DFT results

CsBaI3 in Pm-3m by AM05 => ν (Hill average) 0.354, longitudinal sound velocity v$_l$ (polycrystalline) 2.433 km s⁻¹, v$_t$ (polycrystal) 1.156 km s⁻¹, elastic-constant Debye temperature T$_D$ 100.4 K
Ti$_3$AuC in Pm-3m by rSCAN => ν (Hill average) 0.229, longitudinal sound velocity v$_l$ (polycrystalline) 6.536 km s⁻¹, v$_t$ (polycrystal) 3.876 km s⁻¹, elastic-constant Debye temperature T$_D$ 525.1 K